## Mg3AsCl3 in Pm, no. 6
r2SCAN results
electron effective mass: 0.34 electron masses

## Au2AlGaSe4 in I-4, no. 82
HLE17 results
electron effective mass: 0.08 electron masses

## BeZn4Se5 in I-4, on the lattice of BeCd4Se5
TASK results
electron effective mass: 0.17 electron masses

## C12H12N2Te2 in P-1, no. 2
r2SCAN+rVV10 results
remark: doubtful: the cell may not be fully relaxed
electron effective mass: 1.19 electron masses

## Sr4CaTe5 in R-3m
TM results
electron effective mass: 0.36 electron masses

## Rh2O3(II)-type In2O3
PBEsol results
electron effective mass: 0.14 electron masses
lab value: In2O3 (Ia-3): electron mass 0.3 m_e (density-of-states)

## WMoSeTe3 in P-6m2, no. 187
revTPSS results
electron effective mass: 0.43 electron masses

## Tl4CdHgSi2Se8 in P-42m, on the lattice of Tl4CdHgSi2Te8
LDA results
electron effective mass: 0.42 electron masses

## Cu3ScAl2Se6 in C2, no. 5
r2SCAN+D3(BJ) results
electron effective mass: 1.26 electron masses

## C2HCl5 in Pnma, at 1 GPa
r2SCAN+D4 results
electron effective mass: 1.94 electron masses

## CuGa2PS2 in I-4m2, no. 119
AM05 results
electron effective mass: 0.13 electron masses

## Cs2AuAs in Cmcm, no. 63
r2SCAN results
electron effective mass: 0.42 electron masses

## Hg4P6N12O in I-43m, no. 217
BEEF-vdW results
electron effective mass: 0.77 electron masses

## Y2SnTe4 in Cm, no. 8, P = 2 GPa
GLLB-SC results
electron effective mass: 0.36 electron masses

## MgHgS2 in P3m1
rMS-RPBEl results
electron effective mass: 0.14 electron masses

## GeSi13 in Cm, no. 8, P = 1 GPa
GFN1-xTB (tight binding) results
remark: doubtful
electron effective mass: 0.40 electron masses

## Rb3KCu2P2 in Pm
BEEF-vdW results
electron effective mass: 0.31 electron masses

## Cs3AsO2S2 in Imm2, no. 44
r2SCAN results
electron effective mass: 0.43 electron masses

## C2N2S3 in Pnma, no. 62, P = 8 GPa
HSE12s results
remark: doubtful
electron effective mass: 0.76 electron masses

## CsKI2O6 in Pm, no. 6, under biaxial strain of +0.75% in the (001) plane
r2SCAN results
electron effective mass: 0.59 electron masses

## BaSrZrTiO6 in F-43m, no. 216, uniaxially strained by +4.5% along [001]
r2SCAN results
electron effective mass: 0.68 electron masses

## Sr2PdH4 in I4/mmm, no. 139
PBEsol results
electron effective mass: 0.42 electron masses

## Al3As2Sb in P31m
PBEsol results
electron effective mass: 0.12 electron masses

## SrZrBiSbO8 in Cm, no. 8
r2SCAN results
electron effective mass: 0.34 electron masses